{"compound": "monoclinic Li7NaO4", "space_group": "#8", "system": "+0.5% (010) biaxial strain", "method": "DFT (PBEsol)", "E(ε) − E(0) [meV atom⁻¹]": 0.132, "direction-averaged in-plane stress σ_ip (positive for tension) [GPa]": 0.668}
{"compound": "cubic Hf3SnGe4", "space_group": "#215", "method": "DFT (PBEsol)", "ΔE_f [eV/atom]": 0.42}